Computed values

With r2SCAN, we obtain for Y2Mg2Ru (I4/mmm) a B0 of 55 GPa.
Calculations on Sc2V3O8 (P-1) with r2SCAN+U yield a B0 of 188 GPa.
With r2SCAN+U, we obtain for monoclinic Mg₃NiO₄ (Cm) a B0 of 130 GPa.
With r2SCAN+U, we obtain for triclinic Cu₃MoO₄ (P-1) a B0 of 96 GPa.
With r2SCAN+rVV10, we obtain for orthorhombic BaB₂O₄ (Pbcn) a B0 of 68 GPa. Experiment gives BaB2O4 (β, R3) a bulk modulus of 60.6 GPa.
Calculations on tetragonal Ca₄P₂O (I4/mmm) with r2SCAN yield a B0 of 67 GPa.
With r2SCAN, we obtain for hexagonal ScPtP (P-62m) a B0 of 152 GPa.
Calculations on MgZn2-type ZrTc₂ with r2SCAN yield a B0 of 228 GPa.
Calculations on orthorhombic CsAs₂Se₃ (Pnma) with r2SCAN+rVV10 yield a B0 of 18 GPa.
With r2SCAN, we obtain for monoclinic Rb₆V₂O₇(O₂) (P2₁) a B0 of 33 GPa.
With r2SCAN, we obtain for Ti30N31 (P3m1) a B0 of 294 GPa.
With r2SCAN, we obtain for triclinic La₄Si₄O₁₃ (P-1) a B0 of 95 GPa.
With r2SCAN+rVV10, we obtain for rhombohedral K₂Sr₃O₄ (R-3m) a B0 of 35 GPa.
Calculations on hexagonal TiTe (P-6m2) with PBEsol yield a B0 of 101 GPa.
With r2SCAN+U+rVV10, we obtain for triclinic CuV₂O₆ (P-1) a B0 of 82 GPa.
Calculations on rhombohedral Ac₆WO₁₂ (R-3) with r2SCAN yield a B0 of 118 GPa.
Calculations on tetragonal Ba₅Sn₄O₁₃ (I4/mmm) with r2SCAN yield a B0 of 138 GPa.
With r2SCAN, we obtain for orthorhombic Sm₄RhSn₄ (Pnma) a B0 of 69 GPa.
With r2SCAN, we obtain for Cs2AgVTeS3 (Cc) a B0 of 14 GPa.
Calculations on tetragonal LuSc₄RhPd₃Cu (P4/nmm) with r2SCAN yield a B0 of 113 GPa.
With r2SCAN+rVV10, we obtain for monoclinic K₂MgP₂S₆ (P2₁/c) a B0 of 21 GPa.
Calculations on monoclinic Nb₂CuZn₂Al (C2/m) with r2SCAN yield a B0 of 163 GPa.
With r2SCAN, we obtain for trigonal ScV₂O₄ (P3₁) a B0 of 154 GPa.
With r2SCAN, we obtain for tetragonal V₂W₉Sn (I4/mmm) a B0 of 232 GPa.
With r2SCAN, we obtain for CsRb3MgF6 (R-3c) a B0 of 25 GPa.
Calculations on hexagonal HfTi₂PbC₂ (P6₃/mmc) with r2SCAN yield a B0 of 156 GPa.
Calculations on cubic NaTaN₂ (Fd-3m) with r2SCAN yield a B0 of 183 GPa.
Calculations on rhombohedral Hf₅C₄N (R-3m) with r2SCAN yield a B0 of 251 GPa.
Calculations on tetragonal Pt₂NiGa (P4/mmm) with r2SCAN yield a B0 of 223 GPa.
Calculations on AlB2-type ThAl₂ with r2SCAN yield a B0 of 91 GPa.
With r2SCAN+rVV10, we obtain for SrIr2P2 (P3221) a B0 of 147 GPa.
Calculations on SnS2 (R-3m) with r2SCAN+rVV10 yield a B0 of 36 GPa. Experimentally, SnS2 (berndtite, P-3m1) has a bulk modulus of 29 GPa (single crystal, isothermal, linear P-V fit to 5 GPa, static compression).